Computed values

PBEsol gives monoclinic ZrO2 (P21/c) alloyed with Ce at 6.25% of the metal sites (lattice-matched to the polar phase's (111) plane under +1% biaxial strain, own minimum-energy orientation, cation disorder from a single Zr30Ce2O64 SQS) (remark: not checked against measurements) a total energy difference with respect to the Pca2_1 ferroelectric film of 21.8 meV per formula unit. LDA gives Sc-doped antipolar orthorhombic Pbca HfO2 with 6.25% Sc on the cation sites and 1.56% charge-compensating O vacancies on the O sites (lattice-matched to the polar phase's (111) plane under +1% biaxial strain, own minimum-energy orientation, cation disorder from a single Hf30Sc2O63 SQS) (remark: not checked against measurements) a total energy difference with respect to the Pca2_1 ferroelectric film of -8.6 meV per formula unit. r2SCAN+rVV10 predicts that Ba-doped antipolar orthorhombic Pbca Hf0.5Zr0.5O2 with 3.12% Ba on the cation sites and 1.56% charge-compensating O vacancies on the O sites (lattice-matched to the polar phase's (111) plane under -3% biaxial strain, own minimum-energy orientation, cation disorder from a single Zr16Hf15BaO63 SQS) (remark: not checked against measurements) has a total energy difference with respect to the Pca2_1 ferroelectric film of -37.3 meV per formula unit. PBEsol predicts that t-phase (P42/nmc) Hf0.5Zr0.5O2 with an uncompensated O-vacancy concentration of 1.56% of O sites (lattice-matched to the polar phase's (111) plane under -2% biaxial strain, own minimum-energy orientation, cation disorder from a single Hf16Zr16O63 SQS) (remark: the same calculation in r2SCAN+rVV10 missed its lab check; the tetragonal cell is distorted, and is tetragonal only on average) has a total energy difference with respect to the Pca2_1 ferroelectric film of 19.7 meV per formula unit. HSE06 on r2SCAN+rVV10 geometries predicts that orthorhombic antipolar Hf0.5Zr0.5O2 (space group No. 61, Pbca) containing titanium on 12.5% of its cation sites (lattice-matched to the polar phase's (111) plane under -2% biaxial strain, own minimum-energy orientation, cation disorder from a single Hf14Zr14Ti4O64 SQS) (remark: not checked against measurements) has a total energy difference with respect to the Pca2_1 ferroelectric film of -13.0 meV per formula unit. r2SCAN predicts that HfO2:Gd (Pca2₁, 6.25% cation-site substitution, 1.56% of O sites vacant for charge balance) (lattice-matched to the polar phase's (111) plane under +2% biaxial strain, own minimum-energy orientation, cation disorder from a single Hf30Gd2O63 SQS) (remark: not checked against measurements) has a total energy difference with respect to the Pca2_1 ferroelectric film of 0.0 meV per formula unit. HSE06 on r2SCAN+rVV10 geometries predicts that Hf0.5Zr0.5O2:Er (Pca2₁, 6.25% cation-site substitution, 1.56% of O sites vacant for charge balance) (lattice-matched to the polar phase's (001) plane under +2% biaxial strain, own minimum-energy orientation, cation disorder from a single Hf15Zr15Er2O63 SQS) (remark: not checked against measurements) has a total energy difference with respect to the Pca2_1 ferroelectric film of -13.4 meV per formula unit. r2SCAN+rVV10 predicts that Ba-doped antipolar orthorhombic Pbca Hf0.5Zr0.5O2 with 6.25% Ba on the cation sites and 3.12% charge-compensating O vacancies on the O sites (lattice-matched to the polar phase's (111) plane under 0% biaxial strain, own minimum-energy orientation, cation disorder from a single Hf15Zr15Ba2O62 SQS) (remark: not checked against measurements) has a total energy difference with respect to the Pca2_1 ferroelectric film of -25.4 meV per formula unit.